With PBEsol, we obtain for a neutral Si-on-C antisite defect (Si_{C}) (next to 3 Mo and 1 Si) in trigonal C3 Mo1 Si2 [P3m1, No. 156] (24-atom cell) a density of states within about 0.4 eV of the Fermi level of 0.340 states/eV per atom.
With TPSS, we obtain for an In atom occupying a Cd lattice site (In_{Cd}) in tetragonal Cd1 Se2 Sn1 [P4/mmm, No. 123] (1 in 8) a density of states within about 0.4 eV of the Fermi level of 0.206 states/eV per atom.